[rev-vdW-DF2] GeBi2Sb2Te7 (space group P-3m1): formation energy per atom = -0.2 eV/atom